| formula | symmetry | system | measured | functional | result |
|---|---|---|---|---|---|
| CrTeO4F | #15 | - | - | PBE+U | length of lattice vector a 7.827 Å; b-axis lattice constant 7.851 Å; c-axis length 7.737 Å; angle β between the conventional lattice vectors a and c 120.3 deg |
| NbMoPt6 | P-6m2 | +1% uniaxial strain along [0001] | - | r²SCAN | length of lattice vector a 5.532 Å; c-axis length 4.695 Å; D_calc 18.14 g/cm³; mean NN distance 2.726 Å; shortest Pt–neighbor distance in the first coordination shell 2.694 Å; largest Pt–ligand distance in the first coordination shell 2.856 Å |
| hexagonal BN | - | +0.75% strain applied along the [0001] axis | unstrained BN (hexagonal (h-BN), P63/mmc): a = 2.504, c = 6.661 Å; unstrained BN (hexagonal, P63/mmc): density = 2.2 g/cm³ | rev-vdW-DF2 | length of lattice vector a 2.510 Å; c-axis length 6.597 Å; D_calc 2.290 g/cm³; mean NN distance 1.449 Å; shortest N–neighbor distance in the first coordination shell 1.449 Å; largest N–ligand distance in the first coordination shell 1.449 Å |
| Zr2SnTiO8 | #121 | - | - | GGA-PBE | length of lattice vector a 5.068 Å; c-axis length 10.61 Å; D_calc 5.815 g/cm³; mean NN distance 1.989 Å |
| InGaAlP3 | Cm | -1.6% biaxial strain in the (100) plane | - | r²SCAN | length of lattice vector a 13.21 Å; b-axis lattice constant 3.894 Å; c-axis length 5.522 Å; D_calc 3.918 g/cm³; mean NN distance 2.379 Å; shortest P–neighbor distance in the first coordination shell 2.353 Å |
| Pb3HfNb2O9 | #65 | - | - | r²SCAN | length of lattice vector a 5.778 Å; b-axis lattice constant 17.28 Å; c-axis length 4.078 Å; D_calc 9.213 g/cm³; mean NN distance 2.194 Å; shortest Nb–neighbor distance in the first coordination shell 2.007 Å |
| Hf2Ti3Mo3N8 | #6 | at p = 10 GPa | - | GGA-PBE | length of lattice vector a 6.026 Å; b-axis lattice constant 3.020 Å; c-axis length 8.897 Å; D_calc 9.235 g/cm³; mean NN distance 2.091 Å; shortest N–neighbor distance in the first coordination shell 2.047 Å |
| Al4AsP3 | #215 | +0.75% (111) biaxial strain | - | GGA-PBEsol | length of lattice vector a 5.547 Å; D_calc 2.683 g/cm³; mean NN distance 2.389 Å; shortest As–neighbor distance in the first coordination shell 2.436 Å; largest As–ligand distance in the first coordination shell 2.445 Å; strain along the (111) plane normal -0.419 % |
| CsNaF2 | #166 | +1% (0001) biaxial strain | - | GGA-PBE | length of lattice vector a 3.844 Å; c-axis length 19.10 Å; D_calc 3.951 g/cm³; mean NN distance 2.644 Å; shortest Cs–neighbor distance in the first coordination shell 2.950 Å; largest Cs–ligand distance in the first coordination shell 2.950 Å |
| In2TeS | Fmmm | - | - | r²SCAN | length of lattice vector a 6.983 Å; b-axis lattice constant 11.75 Å; c-axis length 11.77 Å; D_calc 5.356 g/cm³; mean NN distance 2.829 Å; shortest S–neighbor distance in the first coordination shell 2.505 Å |
| InGa5Se6 | #8 | - | - | r2SCAN+D3(BJ) | length of lattice vector a 6.582 Å; b-axis lattice constant 11.40 Å; c-axis length 8.385 Å; D_calc 5.125 g/cm³; mean NN distance 2.462 Å; angle β between the conventional lattice vectors a and c 105.1 deg |
| TiSiO4 | #69 | - | - | GGA-PBEsol | length of lattice vector a 5.463 Å; b-axis lattice constant 13.16 Å; c-axis length 14.10 Å; D_calc 1.833 g/cm³; mean NN distance 1.680 Å |
| TaNbRu5Pt | #25 | -3% (001) biaxial strain | - | GGA-PBE | length of lattice vector a 3.788 Å; b-axis lattice constant 3.796 Å; c-axis length 8.069 Å; D_calc 13.95 g/cm³; mean NN distance 2.681 Å; shortest Ru–neighbor distance in the first coordination shell 2.681 Å |
| TiWRu2 | #123 | - | - | GGA-PBEsol | length of lattice vector a 2.955 Å; c-axis length 6.558 Å; D_calc 12.58 g/cm³; mean NN distance 2.623 Å |
| AlB3N2As2 | #25 | at p = 4 GPa | - | rev-vdW-DF2 | length of lattice vector a 3.161 Å; b-axis lattice constant 5.847 Å; c-axis length 5.469 Å; D_calc 3.897 g/cm³; mean NN distance 1.624 Å; shortest B–neighbor distance in the first coordination shell 1.372 Å |
| In2PAs | #156 | - | - | GGA-PBEsol | length of lattice vector a 4.221 Å; c-axis length 6.938 Å; D_calc 5.204 g/cm³; mean NN distance 2.572 Å |